the barium magnesium bismuth fluoride BaMgBiF in P4/nmm, No. 129 was studied in hybrid DFT (HSE06), where its net moment equals 0.00 μB/atom.
the rubidium samarium oxide RbSmO2 in R-3m, No. 166 was studied in DFT (r2SCAN) (remark: 4f moments left out), where its net moment equals 0.00 μB/atom.
the cesium silver magnesium iodide CsAgMgI4 in I222, No. 23 was studied in DFT (r2SCAN), where its net moment equals 0.00 μB/atom.
Ba3SiO4I2 in P-1, No. 2 was studied in DFT (PBE), where its net moment equals 0.00 μB/atom.